{"compound": "orthorhombic Rb₃LiGe₂Si₂", "space_group": "Pnma, orthorhombic", "method": "r2SCAN", "formation energy [eV per atom]": -0.23}
{"compound": "Sc2Au3P4", "space_group": "P-1", "method": "r²SCAN+rVV10", "formation energy [eV per atom]": -0.71}
{"compound": "ZrB8", "space_group": "C2/m", "method": "r2SCAN", "formation energy [eV per atom]": -0.22}
{"compound": "trigonal LiMg₂V₃Fe₂Ir₄", "space_group": "P3̄m1, trigonal", "method": "r2SCAN", "formation energy [eV per atom]": -0.30}
{"compound": "orthorhombic NiRh₂O₄", "space_group": "Imma, orthorhombic", "method": "r²SCAN+U", "formation energy [eV per atom]": -1.01}
{"compound": "cubic PdBe", "space_group": "P2₁3, cubic", "method": "r2SCAN", "formation energy [eV per atom]": -0.46}
{"compound": "trigonal TiV₂O₄", "space_group": "P3̄m1, trigonal", "method": "r2SCAN", "formation energy [eV per atom]": -2.66}
{"compound": "β-Ga₂O₃", "system": "spin-restricted", "method": "r²SCAN+rVV10", "formation energy [eV per atom]": -2.15, "experiment": "Ga2O3 (C2/m): formation enthalpy -1089 kJ/mol (298.15 K)"}
{"compound": "triclinic Mn₄AlSnGe", "space_group": "P1, triclinic", "method": "r2SCAN", "formation energy [eV per atom]": -0.11}
{"compound": "orthorhombic Cu₂NiSiS₄", "space_group": "Fmm2, orthorhombic", "method": "r2SCAN", "formation energy [eV per atom]": -0.54}
{"compound": "monoclinic RuSb₂Te₄", "space_group": "C2/m, monoclinic", "system": "spin-restricted", "method": "r2SCAN", "formation energy [eV per atom]": -0.10}
{"compound": "YInW2N6", "space_group": "I-4m2", "method": "r2SCAN", "formation energy [eV per atom]": -0.65}
{"compound": "CaHgTe2", "space_group": "P-421m", "method": "r²SCAN+rVV10", "formation energy [eV per atom]": -0.95}
{"compound": "trigonal PO", "space_group": "P3̄m1, trigonal", "method": "r²SCAN+rVV10", "formation energy [eV per atom]": -0.89}
{"compound": "monoclinic BiGaTiS₅", "space_group": "C2/m, monoclinic", "method": "r²SCAN+rVV10", "formation energy [eV per atom]": -0.87}
{"compound": "monoclinic Ru₃Si", "space_group": "P2₁/m, monoclinic", "method": "r2SCAN", "formation energy [eV per atom]": -0.29}
{"compound": "monoclinic IrO(AsO₄)", "space_group": "C2/c, monoclinic", "method": "r²SCAN+rVV10", "formation energy [eV per atom]": -0.98}
{"compound": "orthorhombic Sr₂SnC₃", "space_group": "Fmmm, orthorhombic", "method": "r²SCAN+rVV10", "formation energy [eV per atom]": -0.39}
{"compound": "Mn2CoGa", "space_group": "Cmcm", "method": "r2SCAN", "formation energy [eV per atom]": -0.28}
{"compound": "rhombohedral RbFeO₂", "space_group": "R3̄c, rhombohedral", "method": "r²SCAN+U", "formation energy [eV per atom]": -1.77}
{"compound": "tetragonal V₄BeB₄", "space_group": "I4/mmm, tetragonal", "method": "r2SCAN", "formation energy [eV per atom]": -0.67}
{"compound": "tetragonal Mo₃PN₄", "space_group": "P4̄2c, tetragonal", "method": "r²SCAN+rVV10", "formation energy [eV per atom]": -0.22}
{"compound": "rhombohedral LiCa₂CuSeS₂", "space_group": "R3̄m, rhombohedral", "method": "r2SCAN", "formation energy [eV per atom]": -1.72}
{"compound": "Ti3Nb2Sb", "space_group": "P-3m1", "method": "r2SCAN", "formation energy [eV per atom]": -0.10}